Calculated properties

According to LDA, a neutral V_S center in La3Te2S in P-3m1, trigonal (24-atom host supercell) has a density of electronic states g(E) within roughly 0.4 eV on either side of the Fermi level of 0.750 states/eV per atom. At the LDA level, a Ge_Pd center in Pd3V in Pm-3m, cubic (sublattice concentration 1/24) (remark: doubtful) shows a density of electronic states g(E) within roughly 0.4 eV on either side of the Fermi level of 1.039 states/eV per atom and a net magnetic moment of the simulation cell (spin only) of 13.07 μ_B. According to TM, AlAg3Au4 in P4/mmm, tetragonal has a density of electronic states g(E) within roughly 0.4 eV on either side of the Fermi level of 0.278 states/eV per atom. According to HSE06, Zn4Ba4N in I4/mmm, tetragonal has a density of electronic states g(E) within roughly 0.4 eV on either side of the Fermi level of 0.630 states/eV per atom. According to vdW-DF-cx, a neutral V_Nb center (next to 4 C) in AlNb3C2N2 in P3m1, trigonal (32-atom host supercell) has a density of electronic states g(E) within roughly 0.4 eV on either side of the Fermi level of 0.423 states/eV per atom. At the v2-sregTM level, a neutral Cu_i center in GaCu4P10 in R3m, rhombohedral (30-atom host supercell) shows a density of electronic states g(E) within roughly 0.4 eV on either side of the Fermi level of 0.241 states/eV per atom. At the PBEsol level, an As_P center (next to 1 Si) in ZrSiP2 in P1, triclinic (sublattice concentration 1/14) shows a density of electronic states g(E) within roughly 0.4 eV on either side of the Fermi level of 0.082 states/eV per atom. According to r2SCAN+SOC, a neutral Zr-on-Pb antisite in Zr2PbC in P63/mmc (32-atom cell) has a density of electronic states g(E) within roughly 0.4 eV on either side of the Fermi level of 0.481 states/eV per atom.